Relaxed structures from a DFT study of these cases:
- the reaction Li* + F* + Hdmae(g) → Li(dmae)* + HF(g) (dmae = 2-dimethylaminoethoxide) at a top Li atom (originally bonded to 5 F) on LiF(100)
- the reaction Li(dmae)* → Li vacancy + Li(dmae)(g) (dmae = 2-dimethylaminoethoxide) at a top Li atom (originally bonded to 5 F) on LiF(100)
- the reaction Li* + F* → Li vacancy + LiF(g) at a top Li atom (originally bonded to 5 F) on LiF(100)
- the reaction Li* + F* + Hdmae(g) → Li vacancy + Li(dmae)(g) + HF(g) (dmae = 2-dimethylaminoethoxide) at a top Li atom (originally bonded to 5 F) on LiF(100)
- the etch reaction LiF(s) + Hdmae(g) → Li(dmae)(g) + HF(g) (dmae = 2-dimethylaminoethoxide) of bulk LiF (Fm-3m)
- a top Li atom (originally bonded to 5 F) carrying 1 dmae (the surface has 1 F fewer; dmae = 2-dimethylaminoethoxide) on LiF(100)

They can include metastable forms and reference structures, such as a clean host or a free molecule. Learned potentials proposed many of the starting structures, and made any amorphous part.

A slab (C4F74H10Li75NO), relaxed in r2SCAN+rVV10 with the first 60 atoms held:
165
Lattice="11.5842 0 0 -5.4514 10.2214 0 0 0 27.5" pbc="T T F"
F 0 0 6
F 2.726 0.682 6
F 5.452 1.363 6
F 8.177 2.044 6
F -0.681 2.726 6
F 2.045 3.407 6
F 4.77 4.088 6
F 7.496 4.77 6
F -1.363 5.451 6
F 1.363 6.133 6
F 4.089 6.814 6
F 6.814 7.496 6
F -2.044 8.177 6
F 0.682 8.859 6
F 3.407 9.54 6
Li 7.155 0.34 6.057
Li 9.881 1.022 6.057
Li 1.022 1.703 6.057
Li 3.748 2.385 6.057
Li 6.473 3.066 6.057
Li 9.199 3.748 6.058
Li 0.341 4.429 6.057
Li 3.066 5.111 6.057
Li 5.792 5.792 6.057
Li -3.066 6.473 6.057
Li -0.341 7.155 6.058
Li 2.385 7.836 6.057
Li 5.111 8.518 6.057
Li -3.748 9.199 6.057
Li -1.022 9.881 6.058
Li 0 0 7.998
F 7.155 0.341 8.009
Li 2.725 0.681 7.998
F 9.881 1.022 8.008
Li 5.451 1.363 7.999
F 1.023 1.704 8.008
Li 8.177 2.044 7.998
F 3.748 2.385 8.009
Li -0.682 2.725 7.998
F 6.474 3.067 8.008
Li 2.044 3.407 7.998
F 9.2 3.748 8.008
Li 4.77 4.088 7.998
F 0.341 4.429 8.008
Li 7.495 4.77 7.998
F 3.067 5.111 8.009
Li -1.363 5.451 7.998
F 5.793 5.792 8.008
Li 1.363 6.133 7.998
F -3.066 6.474 8.008
Li 4.088 6.814 7.998
F -0.34 7.155 8.008
Li 6.814 7.495 7.998
F 2.385 7.837 8.009
Li -2.045 8.177 7.998
F 5.111 8.518 8.008
Li 0.681 8.858 7.998
F -3.747 9.199 8.008
Li 3.407 9.54 7.998
F -1.022 9.881 8.008
F 0.001 0.001 9.99
Li 7.155 0.34 9.991
F 2.728 0.685 9.993
Li 9.881 1.023 9.991
F 5.451 1.365 9.994
Li 1.022 1.704 9.991
F 8.174 2.047 9.994
Li 3.748 2.387 9.993
F -0.681 2.726 9.991
Li 6.475 3.069 9.994
F 2.047 3.408 9.996
Li 9.196 3.751 9.995
F 4.771 4.089 9.999
Li 0.341 4.429 9.992
F 7.492 4.771 9.997
Li 3.07 5.111 9.995
F -1.362 5.452 9.991
Li 5.793 5.793 10.003
F 1.367 6.129 9.995
Li -3.069 6.472 9.994
F 4.091 6.81 9.998
Li -0.34 7.154 9.991
F 6.812 7.492 9.997
Li 2.388 7.835 9.994
F -2.044 8.177 9.989
Li 5.112 8.516 9.994
F 0.681 8.859 9.989
Li -3.75 9.196 9.994
F 3.408 9.541 9.99
Li -1.022 9.88 9.991
Li 0 0.001 11.983
F 7.158 0.341 11.971
Li 2.724 0.678 11.982
F 9.879 1.024 11.975
Li 5.453 1.356 11.991
F 1.021 1.702 11.974
Li 8.177 2.047 11.988
F 3.753 2.396 11.988
Li -0.684 2.726 11.984
F 6.46 3.073 11.991
Li 2.039 3.406 11.993
F 9.201 3.747 11.971
Li 4.783 4.097 11.985
F 0.341 4.431 11.974
Li 7.484 4.785 12.012
F 3.082 5.096 11.998
Li -1.362 5.451 11.983
F 5.783 5.778 12.012
Li 1.366 6.132 11.989
F -3.062 6.477 11.972
Li 4.104 6.812 12.009
F -0.339 7.154 11.973
Li 6.807 7.483 12.003
F 2.38 7.838 11.966
Li -2.044 8.177 11.982
F 5.112 8.526 11.972
Li 0.681 8.857 11.98
F -3.745 9.205 11.97
Li 3.407 9.541 11.982
F -1.024 9.877 11.969
Li 7.152 0.34 13.923
Li 9.874 1.026 13.926
Li 1.01 1.704 13.925
Li 3.729 2.361 13.909
Li 6.481 3.074 13.915
Li 9.205 3.752 13.918
Li 0.337 4.427 13.926
Li 3.061 5.118 13.926
Li -3.06 6.475 13.912
Li -0.337 7.152 13.924
Li 2.379 7.847 13.907
Li 5.111 8.529 13.912
Li -3.742 9.205 13.913
Li -1.015 9.872 13.922
F -0.004 0.008 13.992
F 2.722 0.676 13.985
F 5.457 1.322 13.97
F 8.173 2.046 13.993
F -0.693 2.725 13.986
F 2.008 3.395 13.986
F 7.546 4.769 13.979
F -1.351 5.456 13.989
F 1.363 6.13 13.993
F 4.053 6.866 13.962
F 6.842 7.536 13.971
F -2.034 8.178 13.99
F 0.686 8.848 13.983
F 3.404 9.554 13.992
Li 5.807 5.839 14.152
O 4.755 4.056 14.33
C 4.77 3.756 15.7
H 3.941 3.081 15.995
H 5.689 3.211 15.996
H 3.69 5.491 16.341
N 5.708 5.962 16.325
H 4.416 7.607 16.338
H 7.274 4.576 16.545
C 4.638 4.997 16.577
H 6.134 7.995 16.558
H 7.744 6.269 16.679
C 5.344 7.285 16.813
C 6.966 5.545 16.931
H 4.597 4.704 17.642
H 5.202 7.303 17.906
H 6.891 5.487 18.03

A slab (C4F74H10Li75NO), relaxed in r2SCAN+rVV10 with the first 60 atoms held:
165
Lattice="11.5842 0 0 -5.4514 10.2214 0 0 0 27.5" pbc="T T F"
F 0 0 6
F 2.726 0.682 6
F 5.452 1.363 6
F 8.177 2.044 6
F -0.681 2.726 6
F 2.045 3.407 6
F 4.77 4.088 6
F 7.496 4.77 6
F -1.363 5.451 6
F 1.363 6.133 6
F 4.089 6.814 6
F 6.814 7.496 6
F -2.044 8.177 6
F 0.682 8.859 6
F 3.407 9.54 6
Li 7.155 0.34 6.057
Li 9.881 1.022 6.057
Li 1.022 1.703 6.057
Li 3.748 2.385 6.057
Li 6.473 3.066 6.057
Li 9.199 3.748 6.058
Li 0.341 4.429 6.057
Li 3.066 5.111 6.057
Li 5.792 5.792 6.057
Li -3.066 6.473 6.057
Li -0.341 7.155 6.058
Li 2.385 7.836 6.057
Li 5.111 8.518 6.057
Li -3.748 9.199 6.057
Li -1.022 9.881 6.058
Li 0 0 7.998
F 7.155 0.341 8.009
Li 2.725 0.681 7.998
F 9.881 1.022 8.008
Li 5.451 1.363 7.999
F 1.023 1.704 8.008
Li 8.177 2.044 7.998
F 3.748 2.385 8.009
Li -0.682 2.725 7.998
F 6.474 3.067 8.008
Li 2.044 3.407 7.998
F 9.2 3.748 8.008
Li 4.77 4.088 7.998
F 0.341 4.429 8.008
Li 7.495 4.77 7.998
F 3.067 5.111 8.009
Li -1.363 5.451 7.998
F 5.793 5.792 8.008
Li 1.363 6.133 7.998
F -3.066 6.474 8.008
Li 4.088 6.814 7.998
F -0.34 7.155 8.008
Li 6.814 7.495 7.998
F 2.385 7.837 8.009
Li -2.045 8.177 7.998
F 5.111 8.518 8.008
Li 0.681 8.858 7.998
F -3.747 9.199 8.008
Li 3.407 9.54 7.998
F -1.022 9.881 8.008
F 0.002 0 9.99
Li 7.155 0.34 9.991
F 2.728 0.685 9.995
Li 9.882 1.022 9.99
F 5.451 1.366 9.995
Li 1.024 1.707 9.995
F 8.175 2.046 9.994
Li 3.746 2.386 9.994
F -0.681 2.725 9.99
Li 6.473 3.067 9.994
F 2.048 3.409 9.998
Li 9.2 3.749 9.991
F 4.77 4.089 9.997
Li 0.344 4.429 9.994
F 7.493 4.77 9.995
Li 3.065 5.111 10.002
F -1.364 5.452 9.991
Li 5.79 5.793 9.995
F 1.367 6.13 9.996
Li -3.067 6.474 9.992
F 4.09 6.81 9.998
Li -0.339 7.154 9.993
F 6.812 7.491 9.996
Li 2.386 7.834 9.994
F -2.047 8.178 9.99
Li 5.11 8.515 9.994
F 0.68 8.859 9.99
Li -3.749 9.2 9.992
F 3.408 9.54 9.99
Li -1.023 9.881 9.992
Li 0.001 0.002 11.981
F 7.158 0.34 11.97
Li 2.724 0.683 11.99
F 9.881 1.023 11.973
Li 5.453 1.357 11.993
F 1.021 1.699 11.973
Li 8.18 2.043 11.984
F 3.757 2.396 11.991
Li -0.681 2.725 11.983
F 6.462 3.074 11.987
Li 2.049 3.424 12.013
F 9.199 3.747 11.972
Li 4.756 4.092 11.975
F 0.337 4.429 11.971
Li 7.501 4.772 11.993
F 3.083 5.101 12.011
Li -1.361 5.453 11.982
F 5.786 5.773 11.999
Li 1.377 6.124 12.003
F -3.068 6.476 11.975
Li 4.078 6.803 12.01
F -0.347 7.158 11.968
Li 6.813 7.496 11.991
F 2.382 7.841 11.97
Li -2.046 8.178 11.982
F 5.117 8.524 11.968
Li 0.68 8.856 11.981
F -3.748 9.2 11.978
Li 3.408 9.54 11.981
F -1.025 9.879 11.972
Li 7.153 0.335 13.923
Li 9.875 1.027 13.923
Li 1.012 1.701 13.918
Li 3.738 2.386 13.917
Li 6.498 3.056 13.91
Li 9.205 3.753 13.923
Li 0.339 4.428 13.911
Li 5.795 5.801 13.928
Li -3.059 6.473 13.925
Li -0.344 7.157 13.91
Li 2.381 7.842 13.911
Li 5.112 8.533 13.908
Li -3.745 9.2 13.927
Li -1.018 9.878 13.924
F -0.001 0.002 13.987
F 2.725 0.677 13.994
F 5.462 1.325 13.971
F 8.178 2.046 13.985
F -0.694 2.724 13.988
F 2.002 3.378 13.98
F 7.531 4.779 13.985
F -1.359 5.452 13.989
F 1.326 6.151 13.968
F 4.1 6.878 13.962
F 6.82 7.5 13.995
F -2.042 8.177 13.988
F 0.683 8.853 13.988
F 3.403 9.554 13.991
Li 3.035 5.145 14.154
O 4.797 4.067 14.336
C 4.924 3.796 15.706
H 4.368 2.884 16.003
H 5.973 3.588 16.002
N 3.061 5.305 16.327
H 5.064 5.836 16.345
H 3.431 7.364 16.341
H 2.327 3.347 16.545
C 4.458 4.955 16.582
H 1.731 6.901 16.554
H 1.119 4.622 16.679
C 2.76 6.645 16.813
C 2.145 4.347 16.932
H 4.63 4.717 17.648
H 2.873 6.726 17.907
H 2.238 4.329 18.031

A slab (C4F74H10Li75NO), relaxed in r2SCAN+rVV10 with the first 60 atoms held:
165
Lattice="11.5842 0 0 -5.4514 10.2214 0 0 0 27.5" pbc="T T F"
F 0 0 6
F 2.726 0.682 6
F 5.452 1.363 6
F 8.177 2.044 6
F -0.681 2.726 6
F 2.045 3.407 6
F 4.77 4.088 6
F 7.496 4.77 6
F -1.363 5.451 6
F 1.363 6.133 6
F 4.089 6.814 6
F 6.814 7.496 6
F -2.044 8.177 6
F 0.682 8.859 6
F 3.407 9.54 6
Li 7.155 0.34 6.057
Li 9.881 1.022 6.057
Li 1.022 1.703 6.057
Li 3.748 2.385 6.057
Li 6.473 3.066 6.057
Li 9.199 3.748 6.058
Li 0.341 4.429 6.057
Li 3.066 5.111 6.057
Li 5.792 5.792 6.057
Li -3.066 6.473 6.057
Li -0.341 7.155 6.058
Li 2.385 7.836 6.057
Li 5.111 8.518 6.057
Li -3.748 9.199 6.057
Li -1.022 9.881 6.058
Li 0 0 7.998
F 7.155 0.341 8.009
Li 2.725 0.681 7.998
F 9.881 1.022 8.008
Li 5.451 1.363 7.999
F 1.023 1.704 8.008
Li 8.177 2.044 7.998
F 3.748 2.385 8.009
Li -0.682 2.725 7.998
F 6.474 3.067 8.008
Li 2.044 3.407 7.998
F 9.2 3.748 8.008
Li 4.77 4.088 7.998
F 0.341 4.429 8.008
Li 7.495 4.77 7.998
F 3.067 5.111 8.009
Li -1.363 5.451 7.998
F 5.793 5.792 8.008
Li 1.363 6.133 7.998
F -3.066 6.474 8.008
Li 4.088 6.814 7.998
F -0.34 7.155 8.008
Li 6.814 7.495 7.998
F 2.385 7.837 8.009
Li -2.045 8.177 7.998
F 5.111 8.518 8.008
Li 0.681 8.858 7.998
F -3.747 9.199 8.008
Li 3.407 9.54 7.998
F -1.022 9.881 8.008
Li 7.156 0.338 9.994
F 2.724 0.684 9.99
Li 9.879 1.019 9.995
F 5.451 1.364 9.99
Li 1.021 1.704 9.992
F 8.178 2.045 9.99
Li 3.748 2.385 9.992
F -0.68 2.724 9.989
Li 6.473 3.065 9.991
F 2.047 3.411 9.996
Li 9.201 3.747 9.99
F 4.769 4.091 9.995
Li 0.342 4.432 9.994
F 7.493 4.771 9.993
Li 3.065 5.112 9.995
F -1.363 5.45 9.99
Li 5.791 5.792 9.993
F 1.367 6.134 9.998
Li -3.066 6.474 9.991
F 4.088 6.815 9.997
Li -0.338 7.155 9.994
F 6.812 7.495 9.995
Li 2.384 7.837 10.002
F -2.045 8.177 9.99
Li 5.109 8.519 9.994
F 0.686 8.856 9.997
Li -3.748 9.2 9.991
F 3.408 9.536 9.998
Li -1.02 9.88 9.994
F 6.131 10.218 9.995
Li 11.583 0.001 11.99
F 7.154 0.345 11.971
Li 2.724 0.682 11.983
F 9.884 1.025 11.973
Li 5.451 1.36 11.983
F 1.022 1.703 11.978
Li 8.178 2.044 11.983
F 3.745 2.385 11.975
Li -0.682 2.724 11.981
F 6.474 3.067 11.972
Li 2.043 3.408 11.99
F 9.199 3.747 11.973
Li 4.771 4.083 11.994
F 0.338 4.421 11.968
Li 7.499 4.768 11.983
F 3.08 5.125 11.999
Li -1.362 5.451 11.981
F 5.78 5.798 11.987
Li 1.368 6.147 12.01
F -3.065 6.471 11.97
Li 4.079 6.826 11.977
F -0.346 7.155 11.97
Li 6.82 7.497 11.992
F 2.401 7.826 12.011
Li -2.043 8.179 11.982
F 5.105 8.505 11.992
Li 0.696 8.85 12.003
F -3.748 9.203 11.972
Li 3.395 9.528 12.013
F -1.028 9.885 11.967
Li 7.155 0.343 13.911
Li 9.877 1.032 13.919
Li 1.023 1.701 13.927
Li 3.751 2.38 13.925
Li 6.472 3.06 13.923
Li 9.193 3.751 13.924
Li 0.329 4.421 13.908
Li 3.06 5.104 13.927
Li 5.813 5.776 13.909
Li -3.063 6.478 13.922
Li -0.347 7.156 13.911
Li 5.105 8.527 13.917
Li -3.743 9.196 13.923
Li -1.025 9.883 13.911
F 0.004 0.002 13.994
F 2.727 0.68 13.988
F 5.453 1.359 13.988
F 8.172 2.056 13.989
F -0.684 2.726 13.988
F 2.043 3.4 13.997
F 4.778 4.053 13.985
F 7.495 4.769 13.985
F -1.377 5.448 13.991
F 1.312 6.093 13.962
F 6.852 7.504 13.971
F -2.038 8.178 13.988
F 0.648 8.883 13.969
F 3.412 9.591 13.98
Li 2.34 7.849 14.153
O 4.12 6.8 14.335
C 4.419 6.813 15.704
H 5.094 5.983 15.999
H 4.965 7.731 16.002
H 2.684 5.733 16.343
H 0.568 6.458 16.34
N 2.212 7.75 16.326
H 3.6 9.315 16.548
C 3.177 6.681 16.58
H 0.179 8.177 16.554
H 1.907 9.787 16.675
C 0.889 7.388 16.812
C 2.628 9.009 16.931
H 3.468 6.64 17.646
H 0.87 7.249 17.906
H 2.684 8.936 18.03

A molecule (C4H10LiNO), relaxed in r2SCAN+rVV10:
17
C4H10LiNO
Li 0.962 0.866 -1.704
O 0.045 -0.348 -2.463
C -0.769 -0.957 -1.55
C -0.965 -0.09 -0.292
N 0.328 0.456 0.195
C 0.096 1.412 1.274
C 1.19 -0.628 0.674
H -1.791 -1.161 -1.932
H -0.391 -1.953 -1.228
H -1.471 -0.644 0.519
H -1.586 0.773 -0.553
H -0.398 0.941 2.137
H -0.54 2.222 0.918
H 1.046 1.832 1.612
H 2.132 -0.213 1.036
H 0.718 -1.184 1.498
H 1.394 -1.323 -0.139
